amorphous InGaZnO4 (cooled at 270 K/ps), Ga atom (bonded to 5 O; to 4 O without the defect; 3.52 Å from the defect) at an O vacancy holding two H (charge 0; as two H on metals; the missing O was bonded to 2 In and 2 Zn; nearest metals Zn at 1.8 Å, Zn at 2.0 Å, In at 2.2 Å, Ga at 3.4 Å and Ga at 3.5 Å) by LAK on r2SCAN geometries (remark: such values missed their lab check; a learned potential made the glass; includes a lasting rearrangement of the glass; the sign means little, as η is near 1) -> ⁷¹Ga quadrupolar coupling constant C_Q -14.1 MHz